BaSnO2S [P4/mmm, no. 123] (at 8 GPa) was studied in PBE+D3 (remark: doubtful), where its electronic density of states near the Fermi level (within about 0.2 eV) equals 0.054 states/eV per atom.

Within PW91, ZrHfGeN [R3m, no. 160] (+3% uniaxial strain along [0001]) is found to have an electronic density of states near the Fermi level (within about 0.2 eV) of 0.387 states/eV per atom and an average Fermi velocity of 6.478 10⁵ m/s.

SnSiGe2 [R3m, no. 160] (+1.6% biaxial strain in the (0001) plane, other dimensions held) was studied in LDA, where its electronic density of states near the Fermi level (within about 0.2 eV) equals 0.056 states/eV per atom, its energy relative to the unstrained structure equals 5.794 meV atom⁻¹ and its mean in-plane normal stress in the tension-positive convention equals 2.452 GPa.

Within PBE, NbWSi4 [F222, no. 22] is found to have an electronic density of states near the Fermi level (within about 0.2 eV) of 0.437 states/eV per atom.

Co2AgAl [Fm-3m, no. 225] was studied in PBEsol, where its electronic density of states near the Fermi level (within about 0.2 eV) equals 1.266 states/eV per atom, its average Fermi velocity equals 2.116 10⁵ m/s, its spin polarisation in the vicinity of the Fermi level equals -67.60 %, its largest on-site spin moment equals 0.710 Bohr magnetons, its directionally averaged bare plasma frequency equals 4.465 eV and its ρ0λ averaged over transport directions equals 8.796 10⁻¹⁶ Ω m².

Within WC, Hf2SiGe [C2/m] (on the lattice of Ti2SiGe) is found to have an electronic density of states near the Fermi level (within about 0.2 eV) of 0.297 states/eV per atom and an average Fermi velocity of 5.970 10⁵ m/s.

Within PBEsol, ZrGa2-type TiAl2 (+2% uniaxial strain along [010], other dimensions held) is found to have an electronic density of states near the Fermi level (within about 0.2 eV) of 0.459 states/eV per atom.

GaAl2 [I4/mmm, no. 139] was studied in SCAN (remark: doubtful: the k-mesh, or the interpolation on it, may be too coarse), where its electronic density of states near the Fermi level (within about 0.2 eV) equals 0.331 states/eV per atom and its average Fermi velocity equals 13.79 10⁵ m/s.

Within rVV10, SnHgSeTe [Pm, no. 6] (-0.8% biaxial strain in the (100) plane) (remark: doubtful: the k-mesh, or the interpolation on it, may be too coarse) is found to have an electronic density of states near the Fermi level (within about 0.2 eV) of 0.428 states/eV per atom.

Within r2SCAN, Ag3Al4 [I4/mmm, no. 139] (remark: doubtful) is found to have an electronic density of states near the Fermi level (within about 0.2 eV) of 0.274 states/eV per atom.

Pt5HgP [P4/mmm, no. 123] (+3.6% biaxial strain in the (001) plane) was studied in AM05, where its electronic density of states near the Fermi level (within about 0.2 eV) equals 0.654 states/eV per atom.

Within WC, Ir2Pt2GeSi3 [Pm] is found to have an electronic density of states near the Fermi level (within about 0.2 eV) of 0.154 states/eV per atom.